Calculated properties

| compound | symmetry | case | functional | remark | result |
|---|---|---|---|---|---|
| the reactant complex of the gas-phase reaction HfCpCl3 + C6H5OH → Hf(OC6H5)CpCl2 + HCl | - | singlet; second reactant: a molecular model of a phenolic hydroxyl; surface modeled: an oxidised carbon mask, or a resist | PW6B95-D3(BJ)//ωB97X-D3(BJ) | not checked against measurements | H − H(separated reactants) at 298 K -35.6 kJ/mol |
| reaction PF2* → PF* + F* on Ru/Si-terminated CsCl-type RuSi(110) | - | - | harmonic transition-state theory on rev-vdW-DF2 | this method missed its lab check on barriers | log10 k_fwd (s⁻¹) at 200 °C 4.6; log10 k_fwd (s⁻¹) at 300 °C 6.0; log10 k_fwd (s⁻¹) at 400 °C 7.0; log10 of the site-normalized backward rate constant in s⁻¹ at unit coverages, 300 °C 7.1 |
| C6* (chain) → 2 CCC* on Si-terminated NbSi2(10-12) | - | chain-C6: a chain of bare carbon atoms | rev-vdW-DF2 | this method missed its lab check; the surface itself rearranges | activation barrier relative to the adsorbed reactant 1.67 eV |
| In-Ga-Zn oxide (amorphous, 1:2:1 metal atomic ratio) | - | O atom (bonded to 3 Ga and 1 Zn; 3.90 Å from the defect) at interstitial H (charge -1; as a hydroxyl; nearest metals Zn at 2.3 Å, Ga at 2.4 Å, Zn at 2.9 Å, In at 2.9 Å and Ga at 3.0 Å) | HSE06 on r2SCAN geometries | such values missed their lab check; a learned potential made the glass; metals trap two of the electrons, and in HSE06 such forms are almost never as stable as charge +1; includes a lasting rearrangement of the glass | nuclear quadrupole coupling constant C_Q of ¹⁷O 2.32 MHz |
| c-boron nitride | - | Mo at the B position (Mo_B), 1 × 10^20 defects per cm^3, each with charge +1 and 2 unpaired electrons, no phonon scattering by free carriers | HSE06 (partly with r2SCAN force constants) + T-matrix and Boltzmann transport | the same calculation in r2SCAN missed its lab check on dopants that give free carriers; the defect's scattering is probably a little low; leaves out scattering by the defect's spin or reorientation; from a small supercell, whose images affect the defect strongly | thermal conductivity (lattice part, 200 K) 406 W m-1 K-1; thermal conductivity (lattice part, 400 K) 314 W m-1 K-1; thermal conductivity (lattice part, 600 K) 274 W m-1 K-1 |
| Pca2₁ Hf0.5Zr0.5O2 with 6.25% Ga on cation sites, compensated by vacancies on 1.56% of O sites | - | (001) film under -2% biaxial strain, one quasirandom Hf15Zr15Ga2O63 supercell, lowest of the unconstrained polarization-reversal paths found, 32 f.u. reversed | r2SCAN+rVV10 | not checked against measurements; the path passes a structure below both polar states | polarization switching barrier 31.7 meV per formula unit |
| In-Ga-Zn oxide (amorphous, 1:3:2 metal atomic ratio) | - | Zn atom (bonded to 4 O; 2.49 Å from the defect) at an O vacancy holding two H (charge +2; as one H on metal and a hydroxyl; the missing O was bonded to 2 Ga and 1 Zn; nearest metals Ga at 1.9 Å, Ga at 2.0 Å, Zn at 2.9 Å, Ga at 3.3 Å and Ga at 3.3 Å) | r2SCAN | such values missed their lab check; a learned potential made the glass; the sign means little, as η is near 1 | electric quadrupole interaction constant C_Q(⁶⁷Zn) -11.6 MHz; EFG tensor asymmetry 0.97 |
| amorphous SiO2 with 4.1 OH per nm² | - | C atom (in a molecule with no bond to the surface; bonded to 3 H and C) of intact adsorbed BuSH, coverage 0.69 per nm² | r2SCAN ΔSCF on r2SCAN+rVV10 geometries | its lab check passed, but had no case like this; one small patch, and a learned potential made the glass; the surface is metastable, as it has a lower form | BE(C 1s) relative to E_vac of the surface prior to adsorption (single-line experimental calibration) 289.52 eV |
| hcp-Ru (41-52) twin GB | - | - | PBEsol + Landauer transport | the same calculation in r2SCAN missed its lab check | Sharvin-corrected specific resistance 0.708 fΩ m²; mean electron reflection probability 51.6 %; G/A (Landauer) 0.7281 ×10¹⁵ S/m² |
| decomposition of surface-bound H2O to surface-bound OH and H on Mo(110) with 10.7 coadsorbed O atoms per nm² | - | surface cell area 1.12 nm² | RPBE//rev-vdW-DF2 | not checked against measurements; the layer rearranges into a lower form than its reference; the layer has a lower arrangement that the search missed | reaction energy E_rxn, non-interacting separate adsorbates -0.80 eV |
| the aqueous cleavage of the Si-N bond of Si(NH2)F2-NH2 (a cluster model of silicon nitride) by water (helped by H3PO4) | - | 3 further explicit waters, etchant at 1 mol/L, associative path | ωB97M-V/C-PCM//B3LYP-D4 | this method missed its lab check | ΔG_RC relative to isolated reactants (T = 25 °C) 24.0 kJ/mol; ΔG‡(TS1) vs. separated reactants (Si–O formation + H transfer, 25 °C) 29.5 kJ/mol; Gibbs energy change from the separated reactants to the first intermediate (adduct) at 25 °C 4.6 kJ/mol; ΔG of TS2 vs. separated reactants (H transfer, 25 °C) -2.4 kJ/mol; free energy of intermediate 2 (an adduct) with respect to the isolated reactants at 25 °C -46.4 kJ/mol; relative Gibbs energy of the third transition state (Si-O bond formation, 25 °C, separated reactants = 0) -25.6 kJ/mol |
| dipolar dissociation (DD) channel e⁻ + SiF3Br → F⁻ + [SiF2Br]⁺ + e⁻ (gas phase) | - | - | B2GP-PLYP-D3(BJ)//ωB97X-D3(BJ) | not checked against measurements | thermodynamic threshold (T = 0 K) 11.77 eV |
| solid rhodium formation via Rh(CH2CHCH2)3(g) + 3/2 CH3CH(CH3)OH(g) → Rh(s) + 3/2 CH3C(CH3)O(g) + 3 CH3CHCH2(g) | - | - | optB88-vdW//rev-vdW-DF2 | this method missed its lab check, putting depositions too far uphill | ΔE_el for the reaction -0.92 eV; ΔG at 200 °C with each gas at 1 bar -2.98 eV; ΔG at 300 °C with each gas at 1 bar -3.38 eV; ΔG at 400 °C with each gas at 1 bar -3.77 eV |
| Mo(HBr)(NH2)Br3 adsorbed on Mo/N-terminated β-Mo2N(001) | - | - | rev-vdW-DF2 | this method missed its lab check; some starts fell apart, so it may be short-lived | formation energy ΔE_f with respect to solid molybdenum and gaseous HBr, NH3 and H2 -6.61 eV |
| Si–H bond oxidation in SiHF2-H by aqueous peracetic acid (PAA) | - | 1 M etchant, +3 explicit H2O, multi-step oxidation | PBE0-D3(BJ)/SMD//B3LYP-D4 | this method missed its lab check; the change with temperature is unreliable | log₁₀(k_TST/s⁻¹) per bond (80 °C, [etchant] = 1 M) 2.7 |
| the gas-phase dissociation AlFCl2⁺ → AlFCl + Cl⁺ | - | - | ωB97M-V//ωB97X-D3(BJ) | not checked against measurements | ΔE of dissociation at 0 K 6.37 eV |
| In-Ga-Zn oxide (amorphous, 2:1:2 metal atomic ratio) | - | In atom (bonded to 7 O; 3.54 Å from the defect) at interstitial H (charge -1; as H on metal; nearest metals Ga at 1.7 Å, In at 1.9 Å, In at 3.0 Å, Ga at 3.0 Å and In at 3.2 Å) | HSE06 on r2SCAN geometries | such values missed their lab check, which had only other elements; a learned potential made the glass; usually not the lowest form at this charge | indium-115 quadrupolar coupling C_Q -147 MHz |
| reaction Me-amd* + O* → CH3NC(CH3)NCH2* + OH* on Ni(111) | - | Me-amd: N,N'-dimethylacetamidinate | optB88-vdW//rev-vdW-DF2 | not checked against measurements | reaction energy E_rxn, non-interacting separate adsorbates 0.07 eV |
| polar orthorhombic hafnium oxide | Pca21, No. 29 | diffusion of the Si_Hf-V_Hf complex, path: the lowest for long-range travel along one line, charge -4 | HSE06 | a rival form or path lies close; not checked against measurements | minimum eigenvalue of ΔP_ij = P_ij(saddle) − ⟨P_ij(ground state)⟩, averaged over orientations, P being the elastic dipole tensor (positive for expansion) -19.0 eV; middle eigenvalue of ΔP = P_saddle − ⟨P_ground state⟩, with ⟨ ⟩ the average over orientations (positive for lattice expansion) -8.1 eV; largest principal value of the saddle-point elastic dipole tensor relative to the orientationally averaged ground-state dipole tensor (positive for lattice expansion) -4.2 eV |
| gaseous WPhCl5 | - | name: pentachloro(phenyl)tungsten | ωB97M-V//ωB97X-D3(BJ) | - | W(5d) character of the attached electron's orbital at the anion's equilibrium geometry 67 %; Cl(3p) character of the attached electron's orbital at the anion's equilibrium geometry 27 %; r_rms (added-electron orbital, anion at its optimized geometry) 1.8 Å |
| the first transition state in the aqueous cleavage of the In-N bond of In(OH)F(H2O)-NHIn(OH)2(H2O) (a cluster model of InN) by F⁻ | - | 3 further explicit waters, etchant at 1 mol/L, a path on which the metal first binds the new group; at this point: In-F forms | ωB97M-V/SMD//B3LYP-D4 | - | bond order (Wiberg) of the In–N linkage to the departing fragment 0.45; IAO partial charge of the central In 1.58 e; IAO-derived partial atomic charge on the N being displaced -1.01 e; Wiberg index for the partially formed In-F bond 0.12 |
| intermediate in the aqueous cleavage of the Si-N bond of Si(OH)3-N(CH3)2 (a cluster model of SiCN) by water | - | 3 further explicit waters, in pure water, associative path; at this point: adduct | B3LYP-D4/C-PCM | - | Si–N(leaving group) distance 2.021 Å |
| amorphous MoO3 with 4.1 OH per nm² (a model of molybdenum's native oxide) | - | reaction [C4H9O3P]H* + HfCl4 → [C4H9O3P]HfCl3* + HCl at a full inhibitor layer of butylphosphonic acid (bound by BuPO3H2 + OH* → PC4H10O3* + H2O; 3.4 per nm²), less one molecule per cell,, 1.46 nm² cell, gas at 10 Pa | transition-state theory on rev-vdW-DF2//r2SCAN+rVV10 | not checked against measurements; a structure isn't fully relaxed; from a constrained structure, not a true saddle; one patch of a glass that a learned potential made; the reference layer relaxed to a lower form; with estimated vibrations | log10 k_fwd (k_fwd in s⁻¹, adsorbed reactant) at 250 °C 8.5 |
| the gas-phase dissociative ionization e⁻ + MgFCl → MgCl⁺ + F + 2 e⁻ | - | - | ωB97M-V//ωB97X-D3(BJ) | not checked against measurements | thermodynamic threshold (T = 0 K) 13.62 eV |
| one Na atom on free-standing monolayer 1H-MoS2 with a vacancy of one Mo and all its six S neighbours | - | where it lands, in a periodic sheet of 74 atoms | r2SCAN+rVV10 | - | top filled electronic level, measured from the vacuum level on the side where the atom sits -5.60 eV; E_LUMO vs. vacuum level on the side with the atom -5.24 eV |
| interstitial C in a stack of amorphous Al2O3 between Mo(110) electrodes | - | 1.3 Å from the electrode's outer plane at interface 1, 8.9×10¹³ per cm² | HSE06 | one site in one model; includes a wider rearrangement of the stack; another form of the defect shifts it differently; only its sign was checked against measurements | electron barrier shift (positive for an increase in effective work function) -0.24 eV |
| gaseous CF2ClBr⁻ | - | doublet, anion of: bromochlorodifluoromethane | ωB97X-D3(BJ) | - | chlorine–carbon–fluorine angle 108 deg; F–C–F angle 107 deg |
| ordered Ge0.25Si0.75 | P-4m2, No. 115 | Ir at the Ge position (Ir_Ge), ordered alloy | r2SCAN with HSE06 band edges | such peaks were too low in GaN; this method missed its lab check on levels | peak photon energy emitted if hole capture by the 0 charge state is radiative 0.36 eV |
| solution-phase reaction CH3C(O)OOH + SiH2(GeH3)2 → CH3COOH + SiH2(GeH3)(OGeH3) (solvent: water) | - | undissociated species, c = 1 mol/L, pure H2O as implicit solvent only | LC-ωPBE-D3(BJ)/SMD//B3LYP-D4 | checked against only a few measurements | reaction free energy at 25 °C -416.1 kJ/mol |
| zincblende zinc selenide | F-43m, No. 216 | interstitial O (O_i), μ_i = μ_i(pure element) for every species | r2SCAN with HSE06 band edges | a lower state may be missing; not checked against measurements | formation energy (E_F = E_g/2) 0.28 eV; q minimizing the formation energy E_f(q) at E_F = E_g/2 above the VBM 0.00 e |
| wurtzite ZnO | P63mc | Ga on Zn's site next to a vacancy of Zn, charge +1, spin 1, about Cs symmetry, nucleus: O with 4 Zn at 1.95 to 1.99 Å, 3.02 Å from the atom with the most spin, mean of 2 alike | r2SCAN on HSE06 geometries | in a test radical the isotropic part was over 25% off the all-electron value | a_iso(¹⁷O) -2.94 MHz; anisotropic part b of the ¹⁷O hyperfine interaction (A∥ = a_iso + 2b) -4.20 MHz |
| zinc-blende GaAs | F-43m | Ni on Ga's site, charge -1, 2 unpaired electrons, no free-carrier scattering, 1e20 defects/cm³ | r2SCAN + T-matrix and Boltzmann transport | this method missed its lab check on dopants that give free carriers; leaves out scattering by the defect's spin or reorientation | mean phonon-defect scattering rate at 0.5 THz (mass perturbation only) 0.00028 ns⁻¹; mean phonon-defect scattering rate at 1 THz (mass perturbation only) 0.0053 ns⁻¹; mean phonon-defect scattering rate at 1.5 THz (mass perturbation only) 0.041 ns⁻¹; mean phonon-defect scattering rate at 2 THz (mass perturbation only) 0.31 ns⁻¹; mean phonon-defect scattering rate at 3 THz (mass perturbation only) 1.3 ns⁻¹; mean phonon-defect scattering rate at 4 THz (mass perturbation only) 0.20 ns⁻¹ |